Within HSE06 on HSE06+D3(BJ) geometries, an O atom (bonded to 4 Hf at 2.09 to 2.44 Å; 3.0 Å into the amorphous HfO2 from the interface) in a stack of a-HfO$_2$/1L-WSe$_2$ heterostructure (remark: one small model of the interface) is found to have an oxygen partial atomic charge (IAO scheme, ground state) of -0.82 e.